{"formula": "N on Ge's site with added H near the interface of pseudomorphic Si0.5Ge0.5 on Si(001)", "case": "3.1 Å from interface 1 on the Si0.5Ge0.5 side", "xc": "TASK", "remark": "one site in one model; shallow levels aren't counted; the passivant doesn't stay bonded at the defect", "stable charge with the Fermi level at the VBM of Si0.5Ge0.5 [e]": 0.00, "stable charge with the Fermi level at the CBM of Si0.5Ge0.5 [e]": -1}